We ran r2SCAN+rVV10 with HSE06 band edges on a Fe interstitial defect in cristobalite-like GeSe2 [I-42d] (under the most favourable growth conditions for the dopant, Δμ_Fe = -0.36 eV relative to the elemental phase) (remark: a lower state may be missing; not checked against measurements) and found that its formation energy in the +2 charge state with the Fermi level at the valence band maximum is -0.83 eV, its formation energy in the +1 charge state with the Fermi level at the valence band maximum is -0.14 eV, its formation energy in the 0 charge state with the Fermi level at the valence band maximum is 1.99 eV, its formation energy in the -1 charge state with the Fermi level at the valence band maximum is 3.45 eV, its formation energy in the -3 charge state with the Fermi level at the valence band maximum is 8.13 eV and its formation energy in the -4 charge state with the Fermi level at the valence band maximum is 10.29 eV.
When the gas-phase silylation Cu(dmap)2 + Si2H6 → Cu(SiH3)(dmap) + SiH3OCH(CH2N(CH3)2)(CH3) (dmap: 1-dimethylamino-2-propoxide) is calculated with transition-state theory with Eckart tunneling on ωB97M-V//ωB97X-D3(BJ) (remark: not checked against measurements), the log10(k∞/cm³ molecule⁻¹ s⁻¹) at 100 °C is -20.9, the log10(k∞/cm³ molecule⁻¹ s⁻¹) at 200 °C is -19.8, the log10(k∞/cm³ molecule⁻¹ s⁻¹) at 300 °C is -19.1 and the log10(k∞/cm³ molecule⁻¹ s⁻¹) at 400 °C is -18.5.
When the reaction AlI* + F* + HI(g) → AlI2* + HF(g) at a top Al atom (originally bonded to 6 F) on six-coordinate site of α-AlF3(01-12) (simulation cell with a 1.92 nm² cross-section parallel to the surface) is calculated with RPBE//r2SCAN+rVV10 (remark: not checked against measurements; a state may be metastable), the reaction energy of the ligand's uptake is 1.47 eV.
When the reaction Al(C2H5)2(EtCp)* → Al(C2H5)2* + (EtCp)* on Al/Ru-terminated RuAl(110) is calculated with RPBE//rev-vdW-DF2, the ETS relative to the gas-phase reactant is -0.54 eV.
We ran r2SCAN on Pt_Ta in a-Ta50N32O18 (site-averaged) (remark: not checked against measurements; a learned potential made the glass; other atoms move most in some hops; sites were chosen for an easy hop of the host's atom) and found that its migration barrier into a neighboring Ta vacancy is 2.99 eV.
When a Ge–Ca defect pair (Ge_Al–Ca_Al) in corundum (Al2O3) (charge -1, spin 1/2, about C3 symmetry, nucleus: Al with 6 O at 1.84 to 1.99 Å, 3.51 Å from the atom with the most spin, mean of 3 alike) is calculated with PBEsol on HSE06 geometries (remark: this charge is never the stable one; the isotropic part lacks core polarization), the ²⁷Al isotropic hyperfine coupling constant is 10.4 MHz and the axial part b of the aluminum-27 hyperfine interaction (A∥ = A_iso + 2b) is 0.70 MHz.
We ran r2SCAN on r2SCAN+rVV10 geometries on a surface Si atom (bonded to H and 2 Si, and to C of the adsorbate; 1.6 Å below the adsorbate-free surface's top heavy atom) beside reacted CO2 (inserted into a surface Si-Si bond) on Si(100)-(2×1), with one NH2 and one H on each dimer, and every NH2 on the same side of the row (coverage 0.85 per nm²) (remark: other products may be lower) and found that its ground-state Bader charge of Si is 1.08 e and its net Bader charge of the core-ionized silicon atom, core-hole charge included is 0.01 e.
We ran r2SCAN+rVV10 on a 4-atom Ni cluster on monolayer 1T-PtSe2 (remark: this method missed its lab check; reactions weren't searched for, so a lower one may exist) and found that its energy of the surface-bond-breaking configuration relative to the lowest-energy intact configuration is -3.59 eV.
We ran B2GP-PLYP-D3(BJ)//ωB97X-D3(BJ) on the gas-phase dissociative ionization e⁻ + RuH(iPr-amd)(CO)2 → Ru(iPr-amd)(CO)2 + H⁺ + 2 e⁻ (iPr-amd: N,N'-diisopropylacetamidinato) (remark: not checked against measurements) and found that its thermodynamic threshold energy at 0 K is 16.42 eV.
When Ir diffusion via vacancies in NiSi2 [Fm-3m] (occupying the Ni lattice site, associated with a missing Ni atom) is calculated with r2SCAN, the Bader charge of Ir in the lowest-energy configuration is -2.37 e, the magnetic moment of the iridium atom in the minimum-energy configuration is 0 Bohr magnetons, the relaxation volume in the lowest-energy state is 0.1 Å3 and the shortest Ir-Si distance in the lowest-energy state is 2.42 Å.
When the reaction AlH3(N(CH3)3)* → AlH3* + N(CH3)3* on Al-terminated Al3Ti(110) precovered with 15.0 F per nm² (1.4 nm² of surface per periodic cell) is calculated with harmonic transition-state theory on optB88-vdW//rev-vdW-DF2 (remark: the same calculation in rev-vdW-DF2 missed its lab check on clean surfaces' barriers; the surface itself rearranges; the layer rearranges into a lower form than its reference; an adsorbed state may be short-lived; it may split as it lands; counts from the reactant's rearranged layer; may include a further rebuilding of the surface; may be too fast, as any rise to the separated fragments isn't counted), the decadic logarithm of the forward rate coefficient in s⁻¹ at 200 °C is -2.1, the decadic logarithm of the forward rate coefficient in s⁻¹ at 300 °C is 0.4 and the decadic logarithm of the forward rate coefficient in s⁻¹ at 400 °C is 2.2.
We ran transition-state theory on r2SCAN+rVV10 on the reaction AlCH3(g) + H* → AlH(CH3)* (insertion in a surface bond) at a surface Ga atom on H-covered GaN(0001) (H on three top atoms in four, 1.05 nm² cell) (remark: not checked against measurements; a higher saddle may lie on the way; a lower path may exist) and found that its lg(r/s⁻¹) per free surface site, gas → TS, 1 Torr, 1100 °C is 3.0, its log10 of the rate constant in s⁻¹ from the adsorbed state at 700 °C is -0.3, its log10 of the rate constant in s⁻¹ from the adsorbed state at 900 °C is 2.0 and its log10 of the rate constant in s⁻¹ from the adsorbed state at 1100 °C is 3.6.
When a Ga atom (bonded to 4 O; 3.81 Å from the defect) at an O vacancy (charge 0; the missing O was bonded to 2 Ga and 1 Zn; nearest metals Ga at 1.6 Å, Ga at 1.6 Å, Zn at 2.3 Å, Ga at 2.9 Å and Ga at 3.2 Å) in gallium zinc oxide (amorphous, 5 Ga per 1 Zn) is calculated with r2SCAN (remark: such values missed their lab check; a learned potential made the glass), the ⁷¹Ga quadrupole coupling constant (C_Q) is 25.1 MHz and the quadrupole asymmetry parameter η is 0.61.
When an ordered monolayer of the carboxylic acid C12H25NO2 (R-COOH → RCOO* + ½ H2, R = 11-aminoundecyl) on pristine (0001) facet of Co (4.76 × 10¹⁴ molecules/cm², 1 per cell) is calculated with BEEF-vdW on rev-vdW-DF2 geometries (remark: this kind of calculation missed its lab check; such changes were mostly too negative), the change in work function after coating (Δφ) is -2.25 eV.
We ran PBEsol on HSE06 geometries on a Ta atom occupying a Hf lattice site in HfO2 [Pca2_1] (charge -1, spin 1, about C1 symmetry, nucleus: Hf with 7 O at 2.05 to 2.23 Å, 3.42 Å from the atom with the most spin, mean of 2 alike) (remark: hardly checked against measurements for such a metal; the electron may be partly the host's own; the isotropic part lacks core polarization) and found that its ¹⁷⁷Hf Fermi contact hyperfine interaction is 9.39 MHz and its ¹⁷⁷Hf dipolar HFC A_dip (A∥ = A_iso + 2A_dip) is -0.34 MHz.
When TiF* + H* → Ti* + HF* on Ti5Si3(0001) (mixed Si/Ti termination) is calculated with rev-vdW-DF2 (remark: this method missed its lab check; the program warned about an electronic state), the energy barrier measured from the isolated adsorbed reactants is 3.15 eV.